DFT results

[PET-OMat-S (machine-learned potential)] Mo₂SnSi (#160): ΔEf = 0.19 eV per atom
[BEEF-vdW] Co₃Ni₂AgIn₂ (#160) (remark: doubtful: it includes the strain energy of another functional's geometry): ΔEf = 0.25 eV per atom
[SCAN+rVV10] Cd₆S₂Se₃Te (#8) (remark: doubtful: it includes the strain energy of another functional's geometry): ΔEf = -0.65 eV per atom
[LDA] MnRu4CuGa2 (P4/mmm): ΔEf = -0.05 eV per atom
[GAM] Co2NiSn (P4/mmm) (remark: doubtful): ΔEf = -0.06 eV per atom
[MACE-MPA-0 (machine-learned potential)] Re₃SnS₄Te₄ (#160): ΔEf = -0.30 eV per atom
[vdW-DF3-opt2] SnGeAs₄Se₈, 2D sheet (remark: doubtful: it includes the strain energy of another functional's geometry): ΔEf = -0.13 eV per atom
[HSE06] Mg2CdHgSe4 (I-42m): ΔEf = -0.97 eV per atom